Formula	Space group	Theory	Remark	ΔE_mix vs. Cm MgAgInTe₃ and Cm MgAuInTe₃ [meV/atom]
Mg₂AgAuIn₂Te₆	P1	DFT-LDA	doubtful: it includes the strain energy of another functional's geometry	-3.586